| formula | symmetry | system | method | result |
|---|---|---|---|---|
| LiLa2NbO6 | P21/c | +0.5% uniaxial strain along [001] | r²SCAN | calculated bandgap energy 4.0 eV |
| Co₂Ni₂RuSi₁₀ | R3m, no. 160 | - | r²SCAN | formation energy from the elements -0.4 eV per atom |